DFT results

- heavily manganese-doped 4H-SiC (P6_3mc) with 1.56% silicon-site substitution (7.6×10²⁰ cm⁻³), uncharged dopants in a regular array, each on a quasi-cubic site next to 4 carbon atoms, r2SCAN lattice as before doping, 3m symmetry at the dopant, SOC ignored: LAK on r²SCAN geometries (remark: not checked against measurements; another form is close in energy, and other methods may prefer it) calculated average minority-spin in-gap impurity band energy relative to the VBM 2.99 eV, calculated offset from the valence band maximum to the lower edge of the minority-spin in-gap dopant band 2.89 eV, calculated height of the minority-spin in-gap dopant band top above the VB edge 3.04 eV, percentage occupancy of the spin-down (minority) impurity band in the gap 0.0 %, fraction of the minority-spin in-gap impurity band localized on Mn 73 %, weight of the minority-spin in-gap impurity band on the neighbors of Mn 4 %
- N-substituted 2H-MoTe2 (P63/mmc, 1% of Te replaced, N_N = 2.6×10²⁰ cm⁻³), neutral dopants periodically arranged in the layered bulk, cell fixed to the undoped r2SCAN+rVV10 one, spin-orbit interaction omitted: LAK on r²SCAN+rVV10 geometries (remark: not checked against measurements; the valence band edge is ill-defined) calculated average minority-spin in-gap impurity band energy relative to the VBM 0.35 eV, calculated offset from the valence band maximum to the lower edge of the minority-spin in-gap dopant band 0.33 eV, calculated height of the minority-spin in-gap dopant band top above the VB edge 0.36 eV, percentage occupancy of the spin-down (minority) impurity band in the gap 1 %, fraction of the minority-spin in-gap impurity band localized on N 9 %, weight of the minority-spin in-gap impurity band on the neighbors of N 12 %
- AlAs (F-43m) at a substitutional C doping level of 6.8×10²⁰ cm⁻³ (Al-site dopant fraction x = 3.12%), neutral dopants in a periodic supercell, undoped r2SCAN lattice parameters, without SOC: DFT-r2SCAN (remark: not checked against measurements) calculated average minority-spin in-gap impurity band energy relative to the VBM 1.36 eV, calculated offset from the valence band maximum to the lower edge of the minority-spin in-gap dopant band 0.99 eV, calculated height of the minority-spin in-gap dopant band top above the VB edge 1.46 eV, percentage occupancy of the spin-down (minority) impurity band in the gap 16 %, fraction of the minority-spin in-gap impurity band localized on C 23 %, weight of the minority-spin in-gap impurity band on the neighbors of C 39 %
- ZnO (P63mc) with Re on 2.78% of the Zn sites (1.2×10²¹ cm⁻³), periodic array of neutral dopants, at the undoped r2SCAN lattice, site symmetry 1, no spin-orbit coupling: LAK on r²SCAN geometries (remark: not checked against measurements; another form is close in energy, and other methods may prefer it) calculated average minority-spin in-gap impurity band energy relative to the VBM 1.43 eV, calculated offset from the valence band maximum to the lower edge of the minority-spin in-gap dopant band 1.02 eV, calculated height of the minority-spin in-gap dopant band top above the VB edge 1.54 eV, percentage occupancy of the spin-down (minority) impurity band in the gap 100 %, fraction of the minority-spin in-gap impurity band localized on Re 26 %, weight of the minority-spin in-gap impurity band on the neighbors of Re 16 %
- SiGe (F-43m) at a substitutional Cd doping level of 7.3×10²⁰ cm⁻³ (Si-site dopant fraction x = 3.12%), ordered alloy, periodically repeated neutral dopants, lattice constants fixed at the undoped r2SCAN values, no SOC: LAK on r²SCAN geometries (remark: not checked against measurements; its carriers are neither clearly free nor bound; the valence band edge is ill-defined) calculated average minority-spin in-gap impurity band energy relative to the VBM 0.28 eV, calculated offset from the valence band maximum to the lower edge of the minority-spin in-gap dopant band 0.12 eV, calculated height of the minority-spin in-gap dopant band top above the VB edge 0.52 eV, percentage occupancy of the spin-down (minority) impurity band in the gap 12 %, fraction of the minority-spin in-gap impurity band localized on Cd 15 %, weight of the minority-spin in-gap impurity band on the neighbors of Cd 34 %
- HfS2 (P-3m1) with P on 2.08% of the S sites (6.2×10²⁰ cm⁻³), bulk layered crystal, periodic array of neutral dopants, at the undoped r2SCAN+rVV10 lattice, no spin-orbit coupling: HSE06 on r²SCAN+rVV10 geometries (remark: not checked against measurements; the valence band edge is ill-defined) calculated average minority-spin in-gap impurity band energy relative to the VBM 0.95 eV, calculated offset from the valence band maximum to the lower edge of the minority-spin in-gap dopant band 0.92 eV, calculated height of the minority-spin in-gap dopant band top above the VB edge 0.99 eV, percentage occupancy of the spin-down (minority) impurity band in the gap 0.0 %, fraction of the minority-spin in-gap impurity band localized on P 34 %, weight of the minority-spin in-gap impurity band on the neighbors of P 24 %